Formula	Case	Theory	Remark	Eckart tunneling correction factor for the highest transition state at 100 °C	Eckart tunneling correction factor for the highest transition state at 200 °C	Eckart tunneling correction factor for the highest transition state at 300 °C	Eckart tunneling correction factor for the highest transition state at 400 °C
gas-phase conversion of MoO(CH3O)3Cl to MoO(CH3O)4 via protonolysis by CH3OH with release of HCl	-	ωB97M-V//ωB97X-D3(BJ)	-	1	1	1	1
gas-phase conversion of PtClI(CO)2 to PtI2(CO)2 via protonolysis by HI with release of HCl	-	ωB97M-V//ωB97X-D3(BJ)	-	1.4	1.2	1.1	1.1
gas-phase [Ni(tmeda)Cl2] + Cl ⟶ [Ni(CH3N(CH2)CH2CH2N(CH3)CH3)Cl2] + HCl	tmeda: tetramethylethylenediamine	ωB97M-V//ωB97X-D3(BJ)	spin-contaminated	1.9	1.5	1.3	1.2
gas-phase oxidative addition Rh(C2H4)2(acac) + CH3OH → RhH(C2H4)2(CH3O)(acac)	acac: acetylacetonate	ωB97M-V//ωB97X-D3(BJ)	-	2.7	1.8	1.5	1.3